At the DFT (PBE) level, VTaO4 (010) [Cmmm] (6.7 Å slab) shows a D(E) averaged from about 0.2 eV below to about 0.2 eV above EF of 0.500 states/eV per atom, a spin polarization near the Fermi level of 100 % and a highest spin moment of any atom of 1.745 μ_B.
According to r2SCAN meta-GGA, NiAl2 (001) [Immm] (8.0 Å slab) has a D(E) averaged from about 0.2 eV below to about 0.2 eV above EF of 0.512 states/eV per atom.
According to DFT-LDA, the (100) surface of epsilon-Ag3Sn [Pmmn] (9.5 Å film) has a D(E) averaged from about 0.2 eV below to about 0.2 eV above EF of 0.269 states/eV per atom.
At the r2SCAN meta-GGA level, hcp yttrium (10-11) [P63/mmc] (5.4 Å slab) shows a D(E) averaged from about 0.2 eV below to about 0.2 eV above EF of 2.039 states/eV per atom.